Computed values

[r2SCAN] tetragonal CaAgF4 (space group I4/mcm, tetragonal), (112) facet: surface energy σ = 0.6 J/m^2